Simulation summary

- Hf2CN (R-3m), -1% biaxial strain in the (0001) plane: PBEsol lattice strain perpendicular to the (0001) planes 0.617 %
- ordered Ga0.8Al0.2P0.4As0.6 (R3m), +0.5% biaxial strain in the (0001) plane: LDA lattice strain perpendicular to the (0001) planes -0.245 %
- AlInGa2S6 (R3), -1.2% biaxial strain in the (0001) plane: PBEsol lattice strain perpendicular to the (0001) planes 0.930 %
- 1T-TaSe2, -2% biaxial strain in the (0001) plane: PBE+D3(BJ) lattice strain perpendicular to the (0001) planes 1.121 %
- MoPt (P-6m2), -1% biaxial strain in the (0001) plane: PBEsol lattice strain perpendicular to the (0001) planes 0.723 %
- NiCu3 (R-3m), +2% biaxial strain in the (0001) plane: PBEsol lattice strain perpendicular to the (0001) planes -1.435 %
- Hf2ZrVSe8 (P-3m1), +1% biaxial strain in the (0001) plane: PBE+D3(BJ) lattice strain perpendicular to the (0001) planes -0.524 %
- lonsdaleite (C), +1.6% biaxial strain in the (0001) plane: PBE lattice strain perpendicular to the (0001) planes -0.030 %
- Ti2CN (R-3m), +0.75% biaxial strain in the (0001) plane: LDA lattice strain perpendicular to the (0001) planes -0.445 %
- Bi2RuFeO6 (R3), +1.6% biaxial strain in the (0001) plane: PBE lattice strain perpendicular to the (0001) planes -2.387 %
- ordered In0.5Al0.5N (P3m1), -2% biaxial strain in the (0001) plane: PBE lattice strain perpendicular to the (0001) planes 1.066 %
- MoSeTe (P-6m2), +2% biaxial strain in the (0001) plane: rev-vdW-DF2 lattice strain perpendicular to the (0001) planes -1.050 %
- Cr2VWMn4 (R-3m), +0.75% biaxial strain in the (0001) plane: PBEsol lattice strain perpendicular to the (0001) planes -0.761 %
- ferroelectric LiTaO3 (R3c), -3% biaxial strain in the (0001) plane: PBEsol lattice strain perpendicular to the (0001) planes 1.966 %
- La4Ti3O12 (R-3), -0.75% biaxial strain in the (0001) plane: PBEsol lattice strain perpendicular to the (0001) planes 0.627 %
- 4H-Ge, -1% biaxial strain in the (0001) plane: PBEsol lattice strain perpendicular to the (0001) planes 0.413 %